SevenNet-l3i5 (machine-learned potential) run on Ti₂SO₂ [C2, No. 5] (remark: doubtful: the cell and its end members may not have kept one structure) finished: mixing enthalpy with respect to Immm Ti₂O₃ and Immm Ti₂S₃ = 146.8 meV/atom
PBEsol run on ordered SnS₀.₄Se₀.₆ [I4/mmm, No. 139], cell parameters taken from Pb₅S₂Se₃ (remark: without LO-TO splitting) finished: highest optical phonon frequency at Γ = 171 1/cm
PBEsol run on Ge3P4 [P-43m] finished: average volume per atom = 19.7 Å3/atom
PBEsol run on In₅N₄As [I4̄m2, No. 119] finished: elastic Debye temperature θ_D = 285.2 K
DD-r²SCANH run on CFC-13 [Cmc2₁, No. 36], pressurized to 2 GPa finished: calculated minimum direct band gap = 12.03 eV
HISS run on Zr₃N₂ [R3̄m, No. 166] (remark: without LO-TO splitting) finished: highest optical phonon frequency at Γ = 513 1/cm
r2SCAN run on NiCuCa₂Ge₂ [P4̄m2, No. 115] finished: e-ph resistivity at 300 K (I ∥ ab) = 21.73 micro-ohm cm, ρ_c (phonon-limited, 300 K) = 104.4 micro-ohm cm, λ_e-ph = 0.408, electron mean free path λ (300 K) = 5.545 nm
r2SCAN run on ordered In₀.₅Al₂.₅N₂P [P3m1, No. 156] finished: average volume per atom = 13.9 Å3/atom
PBEsol run on AgPbSeI [R3m] (remark: doubtful) finished: hole conductivity effective mass (directional harmonic mean) = 0.360 m₀
r2SCAN run on ordered Sc₀.₅In₀.₂₅Ga₀.₂₅N [Cmmm, No. 65] finished: maximum first-shell bond length around scandium = 2.276 Å
HSE06 run on V3W5 [Im-3m] finished: density of states within about 0.2 eV of the Fermi energy = 0.536 states/eV per atom
HSE06 run on ordered Cd₀.₂₅Hg₀.₂₅Zn₀.₅S [P3m1, No. 156] finished: calculated minimum direct band gap = 1.751 eV
r2SCAN run on Cd₂GeSe₄ [I4̄2m, No. 121], +2.4% equibiaxial strain in (001) finished: average volume per atom = 29.1 Å3/atom
PET-OMAD-S (machine-learned potential) run on CaNi2P2 [I4/mmm] finished: Hill-averaged shear modulus G_H = 74.95 GPa, aggregate Young's modulus Y (VRH) = 187.1 GPa, C11 = 236.9 GPa, C12 = 57.54 GPa, C13 = 76.71 GPa, C33 = 217.5 GPa
PET-MAD-S 1.6 (machine-learned potential) run on Cd6MgS7 [R3m] (remark: without LO-TO splitting) finished: highest optical phonon frequency at Γ = 378 1/cm
PBEsol run on scheelite-type SrMoO4 [I41/a] finished: lowest zone-center optical phonon frequency (negative if imaginary) = 90.44 1/cm, average high-frequency dielectric constant = 3.747, mean long-wavelength refractive index = 1.936, optical birefringence (extraordinary minus ordinary) = 0.008 [measured: refractive index 1.94 (scheelite, single crystal)]
LDA run on NbSe2 [R-3m] (remark: without LO-TO splitting) finished: highest optical phonon frequency at Γ = 317 1/cm
HSE06 run on Sr2Au4ZnGaIn2 [C222] finished: calculated band gap E_g = 0.00 eV
r2SCAN run on Cs4BeSb2 [R-3m] finished: ρ = 3.656 g/cm^3, average nearest-neighbor distance = 3.176 Å, a = 6.467 Å, cell length c = 29.50 Å, mean first-shell distance at the Sb site = 2.274 Å
r2SCAN run on ordered AlSi₀.₇₅Ge₀.₂₅P [Cm, No. 8] finished: formation enthalpy = -0.43 eV per atom
HSE06+D3(BJ) run on rhombohedral molybdenum disulphide, pressurized to 2 GPa finished: calculated band gap E_g = 1.10 eV
PBEsol run on Ga₂NiRhBa [I4̄m2, No. 119] finished: in-plane ρλ product = 20.57 10⁻¹⁶ Ω m², out-of-plane (c-axis) ρλ product = 14.27 10⁻¹⁶ Ω m², Hill-averaged Poisson ratio = 0.285, polycrystalline longitudinal sound velocity = 3.681 km s⁻¹, transverse wave speed c_T in a polycrystalline solid = 2.019 km s⁻¹, elastic Debye temperature θ_D = 248.2 K
LDA run on FePt₂Ir [Pmmm, No. 47] (remark: not the ground state) finished: density of states within about 0.2 eV of the Fermi energy = 1.346 states/eV per atom, average Fermi velocity = 2.671 10⁵ m/s, spin polarization near E_F = -0.13 %, maximum atom-resolved spin moment = 2.731 Bohr magnetons
HSE12s run on Co2CuAl3 [Cmmm] (remark: without LO-TO splitting) finished: highest optical phonon frequency at Γ = 370 1/cm
MS0 run on aluminium tantalate [P2/c, No. 13], cell parameters taken from AlVO₄ finished: calculated band gap E_g = 4.09 eV
LDA run on ordered Mg₀.₁₂₅Cd₀.₈₇₅S [P3m1, No. 156] finished: hole conductivity effective mass (directional harmonic mean) = 0.378 m₀
PET-MAD-S 1.6 (machine-learned potential) run on ZnPb₃S₃Te [R3m, No. 160] (remark: without LO-TO splitting) finished: highest optical phonon frequency at Γ = 289 1/cm
r²SCAN+D3(BJ) run on ordered W₀.₅Mo₀.₅S₁.₅Se₀.₅ [P3m1, No. 156], uniaxial [0001] strain of +3.6% finished: a = 3.198 Å, cell length c = 12.97 Å, ρ = 6.576 g/cm^3, average nearest-neighbor distance = 2.427 Å, smallest first-neighbour distance of selenium = 2.521 Å, maximum first-shell bond length around selenium = 2.521 Å
r2SCAN run on ordered Mo₀.₂₅W₀.₇₅O₃ [P1, No. 1] finished: average high-frequency dielectric constant = 5.389, mean long-wavelength refractive index = 2.321
r2SCAN run on GaMoSb [I4mm, No. 107] finished: density of states within about 0.2 eV of the Fermi energy = 0.127 states/eV per atom, directionally averaged bare plasma frequency = 1.542 eV, in-plane Drude plasma frequency = 1.448 eV, Drude ħω_p (c-axis component) = 1.715 eV, ρ × λ (directional average) = 84.20 10⁻¹⁶ Ω m², in-plane ρλ product = 93.32 10⁻¹⁶ Ω m²
HSE06 run on Nb5Pd [Cmmm], +2% biaxial strain in the (010) plane, other dimensions held (remark: without LO-TO splitting) finished: highest optical phonon frequency at Γ = 221 1/cm
r2SCAN run on Ti2Ge [P63/mmc] finished: a = 4.490 Å, cell length c = 5.353 Å, ρ = 5.983 g/cm^3, average nearest-neighbor distance = 2.620 Å, mean nearest-neighbour (NN) distance of germanium for a coordination number of 11 = 2.785 Å